Q: What does hybrid DFT (HSE06) give for a (010) film of SrTa2O6 (about 8 Å thick (on the ordered crystal's own axes))?
A: The ionization potential is 7.48 eV.

Task: estimate the DFT-PBEsol result for cubic Ga4Mn4PdCo7 [Fd-3m] (well-separated dopants).
Answer: spin polarisation near the Fermi level 50.86 %, net spin moment of the cell 34.48 μB, largest spin moment on one atom 2.961 μB and interaction energy of the pair (negative for attraction) 0.261 eV

Task: estimate the SevenNet-0 (machine-learned potential) result for a (001) slab of monoclinic TiGeO4 [P21/c] (film thickness 7.4 Å).
Answer: surface energy 1.01 J/m2

Task: estimate the GW (G₀W₀@r²SCAN) result for GaAlPAs [P3m1].
Answer: calculated band gap 1.96 eV